Calculated properties

Zn2NiPd3 (space group P4/mmm) | DFT-HSE06 | mean density of states in a window of roughly ±0.4 eV centred on EF: 0.233 states/eV per atom | degree of spin polarisation around EF: -6.75 % | largest local magnetic moment (spin contribution): 0.991 μB